Computed values

Calculations on a shorted metal-ferroelectric-metal structure of Pca2_1 HfO2(111) with Ru(0001) as top and bottom electrodes (6 cation planes thick, hcp Ru strained to fit the film, abrupt single-domain model, polarization counted from cubic fluorite, polarized from bottom to top, with one O vacancy just above cation plane 4 from the bottom (by its place in the cubic fluorite), on a site that is fourfold in the bulk, one per 45 Å², neutral cell) with PBEsol on r²SCAN+rVV10 geometries (remark: not checked against measurements) yield a VFE (uncorrected, relative to O2 at 0 K) of 6.20 eV.

With r²SCAN+rVV10, we obtain for a shorted metal-ferroelectric-metal structure of Pca2_1 ZrO2(111) with Ru(0001) as top and bottom electrodes (6 cation planes thick, hcp Ru strained to fit the film, abrupt single-domain model, polarization counted from cubic fluorite, polarized from bottom to top, with one O vacancy just under cation plane 6 from the bottom (by its place in the cubic fluorite), on a site that is fourfold in the bulk, one per 46 Å², neutral cell) (remark: not checked against measurements; includes a slide or shear of the stack; includes the electrode's rearranging) a VFE (uncorrected, relative to O2 at 0 K) of 5.57 eV.

With PBEsol with a finer k-mesh on r²SCAN+rVV10 geometries, we obtain for a parallel-plate capacitor of wurtzite-type Al0.67Sc0.33N(0001) with both Al(111) plates grounded (8 cation planes thick, ordered alloy with zigzag chains of the rarer cation, fcc Al strained to fit the film, abrupt single-domain model, polarized from bottom to top, with one N vacancy in the layer of cation plane 2 from the bottom, one per 55 Å², neutral cell) (remark: not checked against measurements; an electrode reconstructed) a VFE (uncorrected, relative to N2 at 0 K) of 4.07 eV.

Calculations on a shorted capacitor of wurtzite Al0.67Sc0.33N (0001) between Mo(110) electrodes (8 cation planes thick, ordered alloy with zigzag chains of the rarer cation, bcc Mo strained to fit the film, abrupt single-domain model, polarized from bottom to top, with one N vacancy in the layer of cation plane 7 from the bottom, one per 83 Å², neutral cell) with PBEsol with a finer k-mesh on r²SCAN+rVV10 geometries (remark: not checked against measurements; includes a slide or shear of the stack) yield a VFE (uncorrected, relative to N2 at 0 K) of 3.93 eV.